Simulation summary

| Crystal | Space group | Functional | Static dielectric constant | experimental value |
|---|---|---|---|---|
| orthorhombic lanthanum scandate | Pnma, #62 | r2SCAN | 30.0 | static permittivity 30 (298 K) |
| orthorhombic PbSrSiO4 | P212121, #19 | r2SCAN | 16.8 | - |
| orthorhombic Y3La5O12 | I212121, #24 | r2SCAN | 15.9 | - |
| zinc-blende CdS | F-43m | r2SCAN | 9.1 | CdS (P63mc): static permittivity 9.5 (298 K) |